Calculated properties

## low-density amorphous InGaZnO4 (5.53 g/cm³), Zn atom (bonded to 4 O; 3.16 Å from the defect) at an O vacancy holding one H (charge -1; as H on metal; the missing O was bonded to 2 In and 1 Ga; nearest metals In at 1.9 Å, Ga at 1.9 Å, In at 2.1 Å, Zn at 3.9 Å and Zn at 3.9 Å)
r2SCAN results
remark: such values missed their lab check; a learned potential made the glass; metals trap two of the electrons, and in HSE06 such forms are almost never as stable as charge +1
nuclear quadrupole coupling constant C_Q of ⁶⁷Zn: -8.5 MHz
asymmetry parameter η of the electric field gradient tensor: 0.70